Q: What does HSE06-D3(BJ)//r²SCAN+rVV10 give for the reaction O-H* + HfCp(NMe2)3 → O-Hf(C5H5)(NMe2)2* + HNMe2 (HfCp(NMe2)3 = (cyclopentadienyl)tris(dimethylamido)hafnium) on amorphous HfO2 with 6.7 OH per nm² (1.19 nm² cell) (remark: not checked against measurements; one patch of a glass that a learned potential made)?
A: The reaction energy to the adsorbed products, relative to the separated reactants is -2.47 eV, the reaction energy between isolated reactants and isolated products is -1.87 eV, the reaction energy from the separated reactants to the separated products, with the surface annealed is -2.09 eV and the desorption energy of the gaseous by-product is 0.60 eV.

Task: estimate the scalar-relativistic PBE0 result for an isolated neutral Al–Sc atom pair (most stable electronic state found, E = 0 for the dissociated atoms) (remark: not checked against measurements).
Answer: potential energy of interaction with the atoms 1 Å apart 74.69 eV, potential energy of interaction with the atoms 1.1 Å apart 49.22 eV, potential energy of interaction with the atoms 1.2 Å apart 31.86 eV, potential energy of interaction with the atoms 1.3 Å apart 20.87 eV, potential energy of interaction with the atoms 1.4 Å apart 13.91 eV and potential energy of interaction with the atoms 1.5 Å apart 9.429 eV

Q: What does r²SCAN give for N on O's site in amorphous In-Ga-Zn oxide (In:Ga:Zn = 2:1:2) (at an O site originally bonded to Zn at 1.97 Å, In at 2.04 Å, In at 2.09 Å, Fermi level at the conduction band minimum, against ½N2 and ½O2) (remark: a learned potential made the glass; not checked against measurements, and a related check on crystals missed; one site in one model; in a larger cell the conduction band may take its electrons)?
A: The E^f (q = -1) is 4.64 eV.

Q: What does r²SCAN ΔSCF give for a Zn atom (neighbours O at 1.97, 1.99 and 2.02 Å; H at 1.63 Å; nearest metal Zn at 2.77 Å; 1.63 Å from the defect) at interstitial H (charge -1; as H on metal; nearest metals Zn at 1.6 Å, Zn at 1.7 Å, In at 2.3 Å, Ga at 3.3 Å and Zn at 3.5 Å) in low-density a-InGaZnO4 model with ρ = 5.53 g·cm⁻³ (remark: not checked against measurements; a learned potential made the glass; usually not the lowest form at this charge; without the cell's charged background, about 0.2 eV higher per unit of positive charge)?
A: The Zn 2p BE shift vs. mean Zn BE of the defect-free film is 0.09 eV.

Task: estimate the HSE06 on r²SCAN+rVV10 geometries result for wz-Al0.75Sc0.25N with a cation-site Y concentration of 8.33% (ε = -3% (biaxial), (0001) film, Al32Sc12Y4N48 SQS supercell, collective wurtzite-to-wurtzite inversion via the layered-hexagonal geometry).
Answer: theoretical band gap Eg (at the transition state) 2.9 eV

Q: What does rev-vdW-DF2 give for CCHCHCC(C)O/Ir(111) (remark: this method missed its lab check)?
A: The reaction energy to form it from the gases CH4, H2O and H2 is 7.01 eV.

Q: What does r²SCAN on r²SCAN+rVV10 geometries give for a C atom (in C2H6In; bonded to 3 H and In; one of 2 alike) of reacted InMe3 (split into C2H6ClIn (with Cl from the slab, with no bond to the surface) and CH3 (on Si)) on Si(100)-(2×1), with one Cl on each dimer atom (coverage 0.85 per nm²) (remark: other products may be lower)?
A: The Bader effective charge of carbon in the ground state is -0.41 e, the Bader atomic charge q(C) in the core-hole final state, hole charge counted is -1.21 e and the screening electrons gained by the adsorbate with the core hole (Bader count, which overstates charge transfer) is 0.18.

Task: estimate the RPBE//rev-vdW-DF2 result for an adlayer of N(CH3)2 on Ni/Si-terminated NiSi(111) (1.16 nm² cell) (remark: not checked against measurements; the surface itself rearranges; a forced packing, past saturation).
Answer: mean energy of formation per adspecies at a surface density of 6.0 nm⁻², relative to CH4(g), NH3(g) and H2(g) 3.04 eV and mean energy of formation per adspecies at a surface density of 6.9 nm⁻², relative to CH4(g), NH3(g) and H2(g) 3.61 eV